Calculated properties

When a C atom (bonded to 3 H and N; one of 8 alike) of intact adsorbed Sn(NMe2)4 on bare (100)-oriented germanium surface with asymmetric dimers in a primitive (2×2) pattern (coverage = 0.78/nm2) is calculated with r2SCAN ΔSCF on r2SCAN+rVV10 geometries (remark: its lab check passed, but had no case like this; at best metastable, as a reacted form is lower; less sure, as electrons probably drifted into a level that the hole pulls down), the core-level C 1s binding energy (from the vacuum level of the adsorbate-free surface, calibrated to one measured line) is 291.09 eV. We ran r2SCAN ΔSCF on r2SCAN+rVV10 geometries on a C atom (bonded to 3 H and C; one of 2 alike) of intact adsorbed ZnEt2 on pristine (010) facet of Pnma NiSi (smallest lattice constant b) (coverage = 0.44/nm2) (remark: its lab check passed, but had no case like this; the thin slab distorts; the surface is metastable, as it has a lower form; at best metastable, as a reacted form is lower) and found that its core-level C 1s binding energy (from the Fermi level, calibrated to one measured line) is 284.05 eV. When a C atom (in C2H5OZn; bonded to 2 H, O and C) of the adsorbed product of the step O-ZnEt* + H2O2 → O-Zn(OEt)* + H2O (earlier: ZnEt2 binds at O-H and loses Et as C2H6) on hydroxylated wurtzite ZnO(0001) (5.6 bridging OH/nm²) (coverage = 0.92/nm2) is calculated with r2SCAN ΔSCF on r2SCAN+rVV10 geometries (remark: its lab check passed, but had no case like this; the slab has an unscreened polarization field; the slab's own field lowers the top's lines by roughly 0.2 eV against the substrate's; the product may have lower forms), the core-level C 1s binding energy (from the vacuum level of the adsorbate-free surface, calibrated to one measured line) is 289.32 eV. When a C atom (bonded to 3 H and N; one of 4 alike) of intact adsorbed Hf(NEtMe)4 on AlN(10-10) (clean surface) (coverage = 0.59/nm2) is calculated with r2SCAN ΔSCF on r2SCAN+rVV10 geometries (remark: its lab check passed, but had no case like this; partly dissociated, with a bond stretched by over 18%; at best metastable, as a reacted form is lower), the core-level C 1s binding energy (from the vacuum level of the adsorbate-free surface, calibrated to one measured line) is 290.30 eV.